Calculated properties

According to rev-vdW-DF2, the reaction Ni(iPr-dad)2* → Ni(iPr-dad)* + iPr-dad* on Ni/Si-terminated NiSi(111) precovered with 3.9 CH3 per nm² (1.54 nm² cell, iPr-dad: 1,4-diisopropyl-1,4-diazabutadiene) (remark: this method missed its lab check on clean surfaces' barriers; DFT didn't follow the whole path) has an activation energy from the adsorbed reactant of 1.81 eV and an ETS relative to the gas-phase reactant of 0.91 eV.

At the ωB97M-V/SMD//B3LYP-D4 level, the aqueous cleavage of the Si-O bond of Si-OH at a corner of the cage Si4O6, whose other corners bear H (a cluster model of SiO2) by water (associative mechanism, in pure water, 3 extra water molecules treated explicitly) (remark: this method missed its lab check) shows an electronic energy ΔE of the third reaction intermediate (adduct) measured from the separated reactants of -27.6 kJ mol⁻¹, an electronic energy of TS4 (Si–O bond cleavage) relative to the separated reactants of -16.7 kJ mol⁻¹ and an Eel(product complex) − Eel(separated reactants) of -37.9 kJ mol⁻¹.

At the G0W0@ωB97X-D3(BJ)//ωB97X-D3(BJ) level, gaseous GaCl2(NiPr2) (name: dichloro(diisopropylamido)gallium) shows a negative of the energy of occupied level 1 relative to vacuum, counted from the highest, degenerate levels grouped of 8.8 eV.

At the HSE06-D3(BJ)//r2SCAN+rVV10 level, the etch step (*Si)3SiCl + F(g) → Si-F-Si, with the radical bridging the two atoms whose bond has parted (F• breaking the Si-Si back bond) on Si(111), with one Cl on each top Si atom (1.15 nm² cell) (remark: not checked against measurements; the gas has taken charge in one state, which semilocal DFT tends to put too low) shows an adsorption energy before reaction (negative if bound) of -0.26 eV.

At the PBE0-D3(BJ) on r2SCAN+rVV10 geometries level, the reaction Si-O + HBr → Si-Br + H-O of one molecule with one Si-O bond in La2Si2O7 glass (at one 1.68 Å bond of the attacked SiO4 unit, selected for low transition-state energy, the leaving O bound to 2 Si and 1 La at 115° and 122° from the bond) (remark: the same calculation in r2SCAN+rVV10 missed its lab check on reaction energies; a learned potential made the glass; other bonds change too; the search is unsure in glasses with a metal; the molecule splits at another bond first) shows a product-state energy with the free molecule plus empty glass as the zero of energy (negative = more stable) of 0.61 eV.

According to r2SCAN+rVV10//rev-vdW-DF2, the reaction Co(iPr-amd)2(g) + 2 SiH3Cl(g) → CoSi2(s) + 4 CH3CCH(g) + 2 CH3CN(g) + 8 H2(g) + N2(g) + 2 HCl(g) (iPr-amd: N,N'-diisopropylacetamidinate) (remark: this method missed its lab check, putting depositions too far uphill) has an electronic energy change of the reaction, ΔE of 14.27 eV, a ΔG at 200 °C with each gas at 1 bar of 2.61 eV, a ΔG at 300 °C with each gas at 1 bar of 0.59 eV and a ΔG at 400 °C with each gas at 1 bar of -1.43 eV.

At the r2SCAN+rVV10 level, the etch step (*O)SiF3 + HCl(g) → *OH + SiClF3(g) (HCl breaking the last Si-O back bond; once the site has reacted with 2 HF) on amorphous SiO2 surface with 4.1 fluorine atoms per square nanometer (Si site, reactant r(Si-F) = 1.56, 1.57, 1.57 Å and r(Si-O) = 1.60 Å, rupture of the 1.60 Å bond, A_cell = 1.45 nm²) (remark: one patch of a glass that a learned potential made; one site of one small amorphous model; the surface is metastable, as it has a lower form) shows a bond length d_O–H in the product for the bond formed in the reaction of 0.97 Å.

At the PBEsol level, orthorhombic PdSi (palladium monosilicide) in Pnma (MnP-type, b < a < c, (101)[010] shear, all other stress components relaxed) shows a shear force per unit deformed area at 15.8% shear strain of 10.5 GPa, a shear force per unit deformed area at 16.2% shear strain of 10.4 GPa, a shear force per unit deformed area at 16.6% shear strain of 9.87 GPa and a shear force per unit deformed area at 17.5% shear strain of 9.07 GPa.